Calculated properties

[r2SCAN shifted to the HSE06 gap] BaGdSi4N7 (space group No. 186): onset of direct absorption at 1 per μm = 4.66 eV, calculated onset above band gap = 0.62 eV, onset of direct absorption at 10 per μm = 5.10 eV, direct absorption at 589 nm = 0.00 per μm, efficiency of an ideal solar cell 0.5 μm thick by direct absorption = 0.0 %
[r2SCAN+U] ZrMoO4 (space group No. 141): mean Bader charge (Zr) = 2.72 e, mean Bader charge (Mo) = 2.38 e, mean Bader charge (O) = -1.27 e
[HSE] La2ZnMnO6 (space group No. 12): calculated least direct gap = 3.59 eV
[r2SCAN shifted to the HSE06 gap] FrTl(SeO4)2 (space group No. 148): refractive index at long wavelengths = 1.76, electronic permittivity = 3.10, refractive index at 589 nm = 1.80, birefringence at long wavelengths = 0.012, birefringence at 589 nm = 0.016, Abbe number = 30